Mn at the Σ13 (320) symmetric tilt grain boundary about [001] in fcc Cu, solute at the most compressed Cu site of the GB, 1 atom per 0.69 nm² / r²SCAN (remark: this method missed its lab check) / segregation energy from a substitutional site in bulk Cu (negative if bound) 0.24 eV